Simulation summary

According to r2SCAN on HSE06 geometries, a complex of substitutional F on the O site and substitutional Hf on the Zr site in monoclinic zirconia (charge 0, spin 1/2, on the O site with 3 Zr at a mean 2.09 Å, about C1 symmetry, nucleus: O with 4 Zr at 2.14 to 2.28 Å, 2.21 Å from the atom with the most spin) has a quadrupole coupling eQVzz/h of ¹⁷O of -0.49 MHz and a net spin on the atom (in its Voronoi cell) of 0.064 electrons.

At the r2SCAN on HSE06 geometries level, substitutional Ni on the Al site in α-alumina (space group R-3c, no. 167) (charge 0, spin 1/2, about C1 symmetry, nucleus: O with 1 Ni at 1.87 Å and 3 Al at 1.87 to 2.00 Å, 1.87 Å from the atom with the most spin) shows a quadrupole coupling eQVzz/h of ¹⁷O of -5.65 MHz and a net spin on the atom (in its Voronoi cell) of -0.042 electrons.

According to r2SCAN on HSE06 geometries, a complex of substitutional Al on the Hf site and substitutional W on the Hf site in monoclinic hafnium oxide (charge 0, spin 1/2, about C1 symmetry, nucleus: O with 1 W at 2.16 Å, 2 Hf at 2.16 to 2.37 Å, 1 Al at 2.18 Å and 1 O at 2.47 Å, 2.16 Å from the atom with the most spin) has a quadrupole coupling eQVzz/h of ¹⁷O of 2.11 MHz and a net spin on the atom (in its Voronoi cell) of 0.025 electrons.